formula	system	method	remark	result
amorphous oxide with a metal composition of In:Ga:Zn = 10:1:1	In atom (bonded to 5 O; 3.65 Å from the defect) at an O vacancy with one H 3.3 Å away (charge -1; as H on metal; the missing O was bonded to 2 Ga and 1 Zn; the metals nearest to the vacant site are Ga at 1.6 Å, In at 2.0 Å, Ga at 2.2 Å, Zn at 3.3 Å and In at 3.7 Å)	r²SCAN	such values missed their lab check, which had only other elements; a learned potential made the glass; it may ionize in a larger cell; metals trap two of the electrons, and in HSE06 such forms are almost never as stable as charge +1; includes a lasting rearrangement of the glass	indium-115 quadrupolar coupling C_Q 300 MHz; asymmetry parameter of the nuclear quadrupole interaction 0.63
a-In-Ga-O (cation ratio In:Ga = 3:1)	In atom (bonded to 6 O; 3.18 Å from the defect) at interstitial H (charge -1; as a hydroxyl; nearest metals In at 2.5 Å, In at 2.5 Å, In at 2.6 Å, In at 2.8 Å and In at 3.2 Å)	r²SCAN	such values missed their lab check, which had only other elements; a learned potential made the glass; metals trap two of the electrons, and in HSE06 such forms are almost never as stable as charge +1; includes a lasting rearrangement of the glass	indium-115 quadrupolar coupling C_Q 204 MHz; asymmetry parameter of the nuclear quadrupole interaction 0.32
amorphous In-Zn oxide (In:Zn = 5:1)	In atom (bonded to 5 O; 3.47 Å from the defect) at an O vacancy holding two H (charge 0; as two H on metals; the missing O was bonded to 3 In; nearest metals In at 1.8 Å, In at 2.3 Å, In at 2.4 Å, In at 3.1 Å and In at 3.3 Å)	r²SCAN	such values missed their lab check, which had only other elements; a learned potential made the glass	indium-115 quadrupolar coupling C_Q -132 MHz; asymmetry parameter of the nuclear quadrupole interaction 0.63
a-In-Ga-O (cation ratio In:Ga = 1:1)	In atom (bonded to 5 O; 3.07 Å from the defect) (the higher in coupling of 2 such) at interstitial H (charge -1; as H on metal; nearest metals Ga at 1.7 Å, Ga at 2.0 Å, In at 3.1 Å, In at 3.1 Å and In at 3.3 Å)	r²SCAN	such values missed their lab check, which had only other elements; a learned potential made the glass; usually not the lowest form at this charge	indium-115 quadrupolar coupling C_Q 183 MHz; asymmetry parameter of the nuclear quadrupole interaction 0.71
a-In-Zn-O (cation ratio In:Zn = 2:1)	In atom (neighbours O at 2.12, 2.20, 2.22, 2.26 and 2.44 Å; H at 1.81 Å; nearest metal Zn at 3.19 Å; 1.8 Å from the defect) at interstitial H (charge -1; as H on metal; nearest metals In at 1.8 Å, Zn at 2.2 Å, Zn at 2.5 Å, In at 2.7 Å and In at 3.0 Å)	r²SCAN	such values missed their lab check, which had only other elements; a learned potential made the glass; usually not the lowest form at this charge; includes a lasting rearrangement of the glass	indium-115 quadrupolar coupling C_Q -304 MHz; asymmetry parameter of the nuclear quadrupole interaction 0.62
amorphous oxide with a metal composition of In:Ga:Zn = 2:1:3	In atom (bonded to 5 O; 2.80 Å from the defect) at an O vacancy holding two H (charge 0; as two H on metals; the missing O was bonded to 4 In; nearest metals In at 2.2 Å, In at 2.3 Å, In at 2.4 Å, In at 2.8 Å and Zn at 3.0 Å)	HSE06 on r2SCAN geometries	such values missed their lab check, which had only other elements; a learned potential made the glass; the sign means little, as η is near 1	indium-115 quadrupolar coupling C_Q -369 MHz
a-In-Ga-O (cation ratio In:Ga = 2:1)	In atom (with a share of the trapped electrons; neighbours O at 2.18, 2.23, 2.24, 2.29 and 2.47 Å; nearest metal In at 2.87 Å; 3.51 Å from the defect) at interstitial H (charge -1; as a hydroxyl; nearest metals Ga at 2.4 Å, In at 2.5 Å, In at 2.7 Å, In at 2.7 Å and In at 2.8 Å)	LAK on r2SCAN geometries	such values missed their lab check, which had only other elements; a learned potential made the glass; metals trap two of the electrons, and in HSE06 such forms are almost never as stable as charge +1; the sign means little, as η is near 1	indium-115 quadrupolar coupling C_Q -210 MHz; asymmetry parameter of the nuclear quadrupole interaction 0.95
amorphous oxide with a metal composition of In:Ga:Zn = 1:4:1	In atom (bonded to 6 O; 3.44 Å from the defect) at an O vacancy holding one H (charge -1; as H on metal; the missing O was bonded to 3 Ga; nearest metals Ga at 1.7 Å, Ga at 1.7 Å, Ga at 1.7 Å, Ga at 3.5 Å and Ga at 3.7 Å)	LAK on r2SCAN geometries	such values missed their lab check, which had only other elements; a learned potential made the glass; metals trap two of the electrons, and in HSE06 such forms are almost never as stable as charge +1	indium-115 quadrupolar coupling C_Q 199 MHz
a-InGaZnO4 (low density, 4.75 g/cc)	In atom (bonded to 6 O; to 5 O without the defect; 2.99 Å from the defect) at interstitial H (charge -1; as a hydroxyl; nearest metals Zn at 2.6 Å, Zn at 2.7 Å, In at 3.0 Å, Ga at 3.5 Å and In at 3.8 Å)	LAK on r2SCAN geometries	such values missed their lab check, which had only other elements; a learned potential made the glass; the structure isn't a minimum in HSE06; metals trap two of the electrons, and in HSE06 such forms are almost never as stable as charge +1; includes a lasting rearrangement of the glass	indium-115 quadrupolar coupling C_Q -287 MHz
amorphous In-Ga-Zn oxide (In:Ga:Zn = 2:3:1)	In atom (bonded to 5 O; 3.19 Å from the defect) at an O vacancy (charge +2; the missing O was bonded to 2 In, 1 Ga and 1 Zn; nearest metals In at 2.1 Å, Ga at 2.2 Å, In at 2.3 Å, Zn at 2.6 Å and In at 3.2 Å)	HSE06 on r2SCAN geometries	such values missed their lab check, which had only other elements; a learned potential made the glass	indium-115 quadrupolar coupling C_Q 256 MHz
amorphous In-Ga-Zn oxide (In:Ga:Zn = 3:2:1)	In atom (neighbours O at 2.07, 2.13, 2.18, 2.21, 2.26 and 2.31 Å; nearest metal In at 2.96 Å; 2.97 Å from the defect) at interstitial H (charge +1; as a hydroxyl; nearest metals In at 2.6 Å, In at 2.7 Å, In at 2.7 Å, Ga at 2.8 Å and In at 3.0 Å)	LAK on r2SCAN geometries	such values missed their lab check, which had only other elements; a learned potential made the glass	indium-115 quadrupolar coupling C_Q 108 MHz; asymmetry parameter of the nuclear quadrupole interaction 0.67
In2O3 with an amorphous structure	In atom (bonded to 6 O; 3.95 Å from the defect) at an O vacancy holding one H (charge +1; as H on metal; the missing O was bonded to 4 In; nearest metals In at 2.0 Å, In at 2.3 Å, In at 2.4 Å, In at 2.8 Å and In at 4.0 Å)	LAK on r2SCAN geometries	such values missed their lab check, which had only other elements; a learned potential made the glass	indium-115 quadrupolar coupling C_Q -152 MHz
amorphous In-Ga-Zn oxide (In:Ga:Zn = 3:1:1)	In atom (bonded to 6 O; 2.68 Å from the defect) at an O vacancy holding two H (charge +2; as one H on metal and a hydroxyl; the missing O was bonded to 4 In; nearest metals In at 2.1 Å, In at 2.5 Å, In at 2.6 Å, In at 3.1 Å and In at 3.7 Å)	r²SCAN	such values missed their lab check, which had only other elements; a learned potential made the glass	indium-115 quadrupolar coupling C_Q 170 MHz; asymmetry parameter of the nuclear quadrupole interaction 0.68